Simulation summary

AM05 gives Sr2ZrPbO6 [P4/mmm] an electron effective mass m* of 0.19 mₑ.